According to rev-vdW-DF2, SiCN2H5BrCl2 in Pmm2, orthorhombic has a longest center-to-vertex distance in the C coordination polyhedron of 1.092 Å.